First-principles data

cubic InAs in F-43m, substitutional Y impurity at the In site (YIn), charge state q = 0
functional: DFT-r2SCAN
remark: the host's gap nearly or wholly closes in this functional
spring constant along the Y–As axis for each of the 4 nearest As atoms: 5.8 eV/Å²